First-principles data

| formula | space group | case | functional | remark | result |
|---|---|---|---|---|---|
| CdSn4Te5 | I4/m | (100) surface, 9.8 Å film | HSE06 | - | ionization potential 4.3 eV |
| CrZnLa2O6 | R-3, no. 148 | neutral La monovacancy (VLa), 40-atom cell, from the pure elements | r2SCAN | doubtful | formation energy 9.6 eV |